Calculated properties

Calculations on AlGa4NP4 (P1, triclinic) (-2.4% (001) biaxial strain, out-of-plane dimension fixed) with HSE06 yield a mean distance to the nearest neighbour of 2.120 Å, a shortest distance from P to its first shell of neighbours of 2.298 Å and a longest distance from P to its first shell of neighbours of 2.341 Å.

Calculations on Ta2Cr (I4/mmm, tetragonal) with r2SCAN+rVV10 yield a density of states within about 0.2 eV of the Fermi level of 1.108 states/eV per atom and a mean Fermi velocity of 3.850 10⁵ m/s.